| Formula | Space group | System | Theory | Remark | Result |
|---|---|---|---|---|---|
| a free-standing (111) film of 5 cation layers cut from monoclinic (P21/c) Hf0.5Zr0.5O2 | - | Hf and Zr in alternate planes, with 3 H2O taken up on each face per 49 Å² cell | r2SCAN+rVV10 | not checked against measurements | energy relative to the bulk monoclinic (P21/c) phase and free H2O at 0 K 36.2 meV per cation |
| SiCl₃CH₃* ⟶ SiCl₂CH₃* + Cl* at the Si-terminated (011) facet of RhSi (MnP structure type, lattice constants b < a < c) | - | - | harmonic transition-state theory on rev-vdW-DF2 | this method missed its lab check on barriers | log10 of the forward rate constant in s⁻¹ (200 °C) 1.3; log10 of the forward rate constant in s⁻¹ (300 °C) 3.3; log10 of the forward rate constant in s⁻¹ (400 °C) 4.6; log10 of the backward rate constant in s⁻¹ (300 °C, per site at unit coverages) -6.2; log10 of the reaction probability per collision from the gas (300 °C) -9.0 |
| cobalt (Co) | P6₃/mmc | cleavage fracture on a (0001) plane decorated with Sn_Co substitutional defects, 4.78 Sn atoms/nm² (1 per 4 primitive surface cells), charge-neutral supercell, cleaved between atomic layers 1.98 Å apart | r2SCAN+rVV10 on rescaled PBEsol geometries | not checked against measurements | relaxed work of separation (both faces together) 3.28 J/m² |
| amorphous InGaZnO_x (In/Ga/Zn molar ratio 4/1/1) | - | O atom (neighbours Zn at 2.02 Å (which has 4 O), In at 2.13 Å (5 O), In at 2.23 Å (5 O), In at 2.26 Å (5 O); 2.54 Å from the defect) at interstitial H (charge -1; as H on metal; nearest metals In at 1.8 Å, In at 2.0 Å, In at 2.9 Å, In at 3.0 Å and Ga at 3.0 Å) | DFT-r2SCAN | not checked against measurements; a learned potential made the glass; usually not the lowest form at this charge; without the cell's charged background, about 0.2 eV higher per unit of positive charge; with the core hole its sign may differ | initial-state O 1s binding-energy shift (relative to its element's mean in the defect-free film) -0.36 eV; initial-state O 1s binding-energy shift (relative to the same atom without the defect) -0.59 eV |
| diamond cubic Si | Fd-3m | Pt on Si's site next to interstitial O, charge +1, Cs symmetry, local vibrational mode: the highest of 2, an asymmetric Si-O-Si stretch | DFT-r2SCAN | - | share of the mode's kinetic energy (on the defect's O) 0.81; share of the mode's kinetic energy (on a Si 1.61 Å from the defect's O) 0.10; share of the mode's kinetic energy (on a Si 1.62 Å from the defect's O) 0.09; angle of the motion from a ⟨111⟩ direction (for the defect's O) 0 degrees |
| AlF₃(a) → AlF₂(a) + F(a) on the Al-terminated (100) face of RuAl | - | - | harmonic transition-state theory on optB88-vdW//rev-vdW-DF2 | the same calculation in rev-vdW-DF2 missed its lab check on barriers | log10 of the forward rate constant in s⁻¹ (200 °C) 2.4; log10 of the forward rate constant in s⁻¹ (300 °C) 4.3; log10 of the forward rate constant in s⁻¹ (400 °C) 5.7; log10 of the backward rate constant in s⁻¹ (300 °C, per site at unit coverages) 8.5; log10 of the reaction probability per collision from the gas (300 °C) 0.0 |
| SiClF₃* on Si-terminated t-MoSi₂(112) | - | - | optB88-vdW//rev-vdW-DF2 | the same calculation in rev-vdW-DF2 missed its lab check on binding energies | harmonic free energy of adsorption at 10 Pa (200 °C) 0.80 eV; harmonic free energy of adsorption at 10 Pa (300 °C) 1.02 eV; harmonic free energy of adsorption at 10 Pa (400 °C) 1.25 eV |
| As_2O≡Ga• centre near the interface of Al₂O₃ on Ga-terminated GaAs(001) | - | 0.5 Å into the GaAs from interface 2, the lower cation-terminated (001) face of GaAs against Al2O3, total charge 0, reaction: Ga• + H2O → Ga-OH + H | r2SCAN+rVV10 + transition-state theory with a kT/h prefactor | one path at one site in one model; the released atom ends up bonded, not free; the products have a lower arrangement; not checked against measurements | log10 of the zero-point-corrected reverse rate per second (at 125 °C) 7.5; log10 of the zero-point-corrected reverse rate per second (at 400 °C) 9.9 |
| platinum (Pt) | Fm3̄m | migration of the O interstitial, H₂O/H₂ atmosphere at 1 bar per gas, treated as a dilute solid solution with no compound precipitation | r2SCAN + harmonic transition-state theory | this method missed its lab check on diffusivities; run without spin, though r2SCAN would give the crystal moments | log10 of the permeability in atoms/(m s) (100 °C) -52.2; log10 of the permeability in atoms/(m s) (400 °C) -19.6; log10 of the permeability in atoms/(m s) (800 °C) -4.3 |
| non-crystalline SiO₂ with 4.1 surface OH groups per square nanometer | - | reaction [C4H10O3P]* + Ru(dmbd)(CO)3 → [C4H10O3P]Ru(dmbd)(CO)2* + CO (Ru(dmbd)(CO)3 = tricarbonyl(2,3-dimethylbutadiene)ruthenium) at a full inhibitor layer of butylphosphonic acid (bound by BuPO3H2 + OH* → PC4H10O3* + H2O; 3.4 per nm²), 1.45 nm² supercell, gas pressure 10 Pa | transition-state theory on rev-vdW-DF2//r2SCAN+rVV10 | not checked against measurements; an unconfirmed saddle; one patch of a glass that a learned potential made; the slab has a lower form; with estimated vibrations | Arrhenius activation energy of the reaction from the adsorbed state (250 °C) 1.51 eV; log10 of the rate constant of the reaction from the adsorbed state in s⁻¹ (250 °C) -0.9; log10 of the reverse rate constant in s⁻¹ (250 °C) 11.0; log10 of the reaction probability per collision (250 °C) -15.2 |
| reaction Mo(C6H6)2* → Mo(cyclo[CCHCHCHCHCH])(C6H6)* + H* on Mo(110) | - | - | r2SCAN+rVV10//rev-vdW-DF2 | the same calculation in rev-vdW-DF2 missed its lab check | activation barrier from the adsorbed reactant 0.72 eV; energy of the transition state relative to the gas-phase reactant -1.56 eV |
| amorphous-phase InGaZnO₄ | - | Zn atom (neighbours O at 1.89, 1.96 and 2.11 Å; H at 1.59 Å; nearest metal Ga at 2.92 Å; 1.59 Å from the defect) at interstitial H (charge -1; as H on metal; nearest metals Zn at 1.6 Å, In at 1.9 Å, Zn at 2.6 Å, Ga at 3.0 Å and In at 3.3 Å) | HSE06 ΔSCF on r2SCAN geometries | not checked against measurements; a learned potential made the glass; usually not the lowest form at this charge; without the cell's charged background, about 0.2 eV higher per unit of positive charge | core-level Zn 2p binding-energy shift (relative to its element's mean in the defect-free film) -0.02 eV |
| wurtzite AlN | P63mc | Cl on N's site, charge 0, atom: N with 5 Al at 1.96 to 2.06 Å, 4.2 Å from the defect | PBEsol ΔSCF on r2SCAN geometries | such values missed their lab check | core-level N 1s binding-energy shift (relative to the perfect crystal) 0.80 eV |
| rutile TiO2 with 4 Zr for Ti in 8 formula units | - | one quasi-random cell, stress-free, space group Cm, the ideal rutile cell's axes a ≤ b | r2SCAN+rVV10 | this method missed its lab check; the cell is polar, so this may be a frozen ferroelectric's response; its symmetry isn't settled; undoped rutile TiO2 comes out much too soft | soft-mode frequency along a 11 cm-1; soft-mode frequency along b 11 cm-1; soft-mode frequency along c 75 cm-1; soft-mode share of the ionic permittivity along a 0.98; soft-mode share of the ionic permittivity along b 0.98; soft-mode share of the ionic permittivity along c 0.53 |
| atomic O adsorbed on bare cubic TaN(100), distorted | - | adsorbate density 0.65 nm^-2 | RPBE | the same calculation in r2SCAN+rVV10 missed its lab check; distant slab atoms move, so it may depend on the cell's size; the thin slab distorts; the surface is metastable, as it has a lower form; a bond of the surface opens | adsorption energy (negative if bound) -6.73 eV; adsorption energy (against half a free O2 molecule) -3.83 eV |
| Hf₀.₂₅Zr₀.₇₅O₂:Ca (Pca2₁, 3.12% cation-site substitution, 1.56% of O sites vacant for charge balance) | - | unstressed, disorder represented by a single Zr₂₄Hf₇CaO₆₃ quasirandom cell | DFT-HSE06 | not checked against measurements | calculated band gap (counting any defect levels) 5.11 eV |